Calculated properties

AlHf$_{2}$Si$_{2}$ in Immm was studied in r²SCAN, where its density equals 8.81 g/cm³, its signed distance to the hull of all other phases (positive above) equals 15 meV per atom, its cohesive energy per atom equals 5.80 eV atom⁻¹ and its DOS at E$_{F}$ equals 0.39 per eV per atom.

Within r2SCAN0, Sr16GeSi7O32 in P1 is found to have a theoretical band-gap energy of 7.48 eV.

LaSr$_{2}$N$_{2}$ in R$\bar{3}$m was studied in r2SCAN+rVV10, where its ΔH$_{f}$ equals -1.06 eV atom⁻¹.

Within QSGW, GaHg$_{2}$AgS$_{4}$ in I$\bar{4}$2m is found to have a smallest direct gap from quasiparticle self-consistent GW of 1.65 eV.